First-principles data

r2SCAN-L run on MgCdHgS3 (space group Cm) finished: calculated band gap = 1.36 eV
r2SCAN+rVV10 run on Ti5TaAl2C4 (space group P-3m1) finished: average volume per atom = 12.8 Å³ per atom